{"compound": "TlAg(BF4)2", "space_group": "R-3", "method": "DFT-r2SCAN", "energy above the convex hull [meV/atom]": 13, "crystal binding energy relative to isolated atoms [eV per atom]": 4.69, "crystal density [g cm⁻³]": 4.66, "formation energy E_f calculated with spin–orbit coupling (SOC) [eV per atom]": -2.643}
{"compound": "LiNa2Se4U", "space_group": "Fmmm", "method": "DFT-r2SCAN", "electron occupation of the 6d subshell per uranium atom": 2.6, "electron occupation of the 5f subshell per uranium atom": 2.9, "VBM-referenced center of mass of the occupied U 5f partial DOS [eV]": -0.78, "electron occupation of the 4p subshell per selenium atom": 4.7, "VBM-referenced center of mass of the occupied Se 4p partial DOS [eV]": -1.67}
{"compound": "Ca3N6Pu2Y", "space_group": "C2/m", "method": "DFT-r2SCAN", "mean atomic volume [Å^3/atom]": 14.8}
{"compound": "Br6PbTiTl", "space_group": "P1", "method": "r2SCAN+U+rVV10 shifted to the HSE06 gap", "refractive index n (λ → ∞)": 2.17, "high-frequency dielectric constant": 4.69, "n at 589 nm": 2.27, "optical birefringence (λ → ∞)": 0.114, "Δn(589 nm)": 0.144, "absorption threshold for vertical transitions at α = 1 μm⁻¹ [eV]": 2.60}